First-principles data

## wurtzite-structure Al0.75Sc0.25N with 16.7% of its cation sites occupied by In, single-domain, fully relaxed Al28Sc12In8N48 supercell, one special quasi-random structure
DFT-LDA results
remark: not checked against measurements
elastic constant C11: 296 GPa
elastic constant C12: 144 GPa
elastic constant C13: 128 GPa
elastic constant C33: 237 GPa
elastic constant C44: 85 GPa

## Pd adatom on suspended graphene with a double vacancy in which 4 of the edge carbons are substituted by N
r²SCAN+rVV10 results
remark: not checked against measurements; the atom falls into the opening, which then holds it; a hop in from further out wasn't calculated; leaving the opening costs more
through-plane migration barrier across the sheet from the landing site: 0.00 eV

## gaseous Mo(iPrCp)⁺, triplet, rearranged, cation of: (isopropylcyclopentadienyl)molybdenum
PBE0-D3(BJ)//ωB97X-D3(BJ) results
quintet–triplet electronic energy gap (EQ − ET): 0.20 eV

## dissociative electron attachment to gas-phase CHF2CHF producing CHF2⁻ and CHF, parent molecule: 1,2,2-trifluoroethyl radical
ωB97M-V//ωB97X-D3(BJ) results
remark: not checked against measurements
thermochemical onset at 0 K: 2.97 eV

## an isolated pair of neutral Ca and Br atoms, lowest electronic state found, classical scattering by the repulsive part of the potential, by centre-of-mass energy
scalar-relativistic PBE0 results
remark: not checked against measurements
diffusion cross-section Q⁽¹⁾ at E = 100 eV: 4.24 Å²
diffusion cross-section Q⁽¹⁾ at E = 300 eV: 2.46 Å²
diffusion cross-section Q⁽¹⁾ at E = 1000 eV: 1.18 Å²
diffusion cross-section Q⁽¹⁾ at E = 3000 eV: 0.578 Å²

## reaction MoCp2Cl2* + Al* → MoCp2Cl* + AlCl* on Mo(110)
harmonic transition-state theory on optB88-vdW//rev-vdW-DF2 results
remark: the same calculation in rev-vdW-DF2 missed its lab check on barriers; further bonds break past the saddle
base-10 logarithm of the per-site forward rate constant in s⁻¹ at 200 °C and unit coverages: 12.1
base-10 logarithm of the per-site forward rate constant in s⁻¹ at 300 °C and unit coverages: 12.3
base-10 logarithm of the per-site forward rate constant in s⁻¹ at 400 °C and unit coverages: 12.5
log10(k_rev/s⁻¹) at 300 °C, per site at unit coverages: -12.7

## hydroxylated monoclinic HfO2(-111), with 2.3 terminal OH and 2.3 bridging OH per nm², C atom (in C4H11HfN2; bonded to 2 H, N and Hf) of the adsorbed product of the step O-Hf(NMe2)3* → O-Hf(NMe2)(NMeCH2)* + HNMe2 (earlier: Hf(NMe2)4 binds at O-H and loses NMe2 as HNMe2), coverage 0.76 per nm²
r²SCAN ΔSCF on r²SCAN+rVV10 geometries results
remark: not checked against measurements; the product may have lower forms
C 1s BE shift from C attached to 3 H and one N in TDMAHf vapor: -2.40 eV
ΔBE_initial(C 1s) relative to C bound to 3 H and N in gas-phase TDMAHf: -0.64 eV
C 1s binding-energy shift due to final-state effects, relative to carbon bonded to 3 H and N in gaseous tetrakis(dimethylamido)hafnium: -1.76 eV

## P63mc 4H-SiC with 2.78% Sb occupancy of the Si sublattice (1.3×10²¹ cm⁻³), charge-neutral periodic doping, quasicubic site bonded to 4 carbon atoms, cell fixed to the undoped r2SCAN lattice, dopant site symmetry 3m, no spin-orbit interaction
HSE06 on r²SCAN geometries results
remark: not checked against measurements
calculated band gap Eg of the undoped host: 3.137 eV